First-principles data

ωB97M-V//ωB97X-D3(BJ) predicts that gaseous ReCl3 (name: rhenium trichloride) has a positive-ion energy change on relaxing from the neutral's geometry of -0.67 eV.
ωB97M-V//ωB97X-D3(BJ) gives gaseous CuCp2 (name: bis(cyclopentadienyl)copper) (remark: spin-contaminated) a cation relaxation energy (E_rearranged − E_neutral geometry) of -1.16 eV.
ωB97M-V//ωB97X-D3(BJ) predicts that gaseous Me2C=CH2 (name: isobutene) has a positive-ion energy change on relaxing from the neutral's geometry of -0.29 eV.
ωB97M-V//ωB97X-D3(BJ) gives gaseous CrOF (name: fluorooxochromium) (remark: spin-contaminated) a positive-ion energy change on relaxing from the neutral's geometry of -0.24 eV.
ωB97M-V//ωB97X-D3(BJ) gives gaseous Ir(NH2)2 (name: diamidoiridium) (remark: a ground state's spin is unsure) a positive-ion energy change on relaxing from the neutral's geometry of -0.31 eV.
ωB97M-V//ωB97X-D3(BJ) gives gaseous Mo(PhEt)(CO)2 (name: dicarbonyl(ethylbenzene)molybdenum) a positive-ion energy change on relaxing from the neutral's geometry of -0.32 eV and an E(anion, optimized) − E(anion, neutral geometry) of -0.14 eV.
ωB97M-V//ωB97X-D3(BJ) predicts that gaseous BF2(NH3) (name: amminedifluoroboron) (remark: a structure keeps a stray imaginary mode) has a positive-ion energy change on relaxing from the neutral's geometry of -1.73 eV.
ωB97M-V//ωB97X-D3(BJ) predicts that gaseous InCl2Br (name: bromodichloroindium) has a positive-ion energy change on relaxing from the neutral's geometry of -0.60 eV and an E(anion, optimized) − E(anion, neutral geometry) of -1.29 eV.
ωB97M-V//ωB97X-D3(BJ) predicts that gaseous BEt2 (name: diethylboron) has a positive-ion energy change on relaxing from the neutral's geometry of -1.24 eV and an E(anion, optimized) − E(anion, neutral geometry) of -0.17 eV.
ωB97M-V//ωB97X-D3(BJ) predicts that gaseous MoCp2H (name: bis(cyclopentadienyl)hydridomolybdenum) has a positive-ion energy change on relaxing from the neutral's geometry of -0.18 eV and an E(anion, optimized) − E(anion, neutral geometry) of -0.03 eV.
ωB97M-V//ωB97X-D3(BJ) predicts that gaseous SiCl2(NMe2) (name: dichloro(dimethylamido)silicon) has a positive-ion energy change on relaxing from the neutral's geometry of -1.18 eV and an E(anion, optimized) − E(anion, neutral geometry) of -1.14 eV.
ωB97M-V//ωB97X-D3(BJ) predicts that gaseous NbBr4 (name: niobium tetrabromide) has a positive-ion energy change on relaxing from the neutral's geometry of -0.21 eV and an E(anion, optimized) − E(anion, neutral geometry) of -0.39 eV.
ωB97M-V//ωB97X-D3(BJ) gives gaseous MoCp(OMe) (name: (cyclopentadienyl)(methoxo)molybdenum) a positive-ion energy change on relaxing from the neutral's geometry of -0.24 eV and an E(anion, optimized) − E(anion, neutral geometry) of -0.02 eV.
ωB97M-V//ωB97X-D3(BJ) predicts that gaseous ClF2 (name: chlorine difluoride) has a positive-ion energy change on relaxing from the neutral's geometry of -2.05 eV and an E(anion, optimized) − E(anion, neutral geometry) of -1.15 eV.
ωB97M-V//ωB97X-D3(BJ) gives gaseous ReO2Cl2 (name: dichlorodioxorhenium) a positive-ion energy change on relaxing from the neutral's geometry of -0.51 eV and an E(anion, optimized) − E(anion, neutral geometry) of -0.39 eV.
ωB97M-V//ωB97X-D3(BJ) predicts that gaseous PtBr2(CO) (name: dibromo(carbonyl)platinum) has a positive-ion energy change on relaxing from the neutral's geometry of -0.12 eV and an E(anion, optimized) − E(anion, neutral geometry) of -0.59 eV.
ωB97M-V//ωB97X-D3(BJ) predicts that gaseous GaH3(PMe3) (name: trihydrido(trimethylphosphine)gallium) has a change in cation energy upon optimization from the neutral structure to loosely bound fragments of -1.94 eV.
ωB97M-V//ωB97X-D3(BJ) gives gaseous HfF(NMe2)2 (name: bis(dimethylamido)fluorohafnium) a positive-ion energy change on relaxing from the neutral's geometry of -0.21 eV and an E(anion, optimized) − E(anion, neutral geometry) of -0.01 eV.
ωB97M-V//ωB97X-D3(BJ) predicts that gaseous Nb(O)H2 (name: dihydridooxoniobium) (remark: a ground state's spin is unsure) has a cation relaxation energy (E_rearranged − E_neutral geometry) of -0.64 eV.
ωB97M-V//ωB97X-D3(BJ) gives gaseous VOF2 (name: difluorooxovanadium) a positive-ion energy change on relaxing from the neutral's geometry of -0.47 eV and an E(anion, optimized) − E(anion, neutral geometry) of -0.46 eV.
ωB97M-V//ωB97X-D3(BJ) gives gaseous CoCl2(PMe3) (name: dichloro(trimethylphosphine)cobalt) (remark: spin-contaminated) a positive-ion energy change on relaxing from the neutral's geometry of -0.59 eV.
ωB97M-V//ωB97X-D3(BJ) gives gaseous ZnEt(NHMe) (name: ethyl(methylamido)zinc) a positive-ion energy change on relaxing from the neutral's geometry of -0.22 eV.
ωB97M-V//ωB97X-D3(BJ) predicts that gaseous GaMe(OtBu) (name: (tert-butoxo)(methyl)gallium) has a positive-ion energy change on relaxing from the neutral's geometry of -1.12 eV and an E(anion, optimized) − E(anion, neutral geometry) of -0.40 eV.
ωB97M-V//ωB97X-D3(BJ) predicts that gaseous HfCl4(CO) (name: carbonyltetrachlorohafnium) has a positive-ion energy change on relaxing from the neutral's geometry of -0.99 eV and an E(anion, optimized) − E(anion, neutral geometry) of -0.97 eV.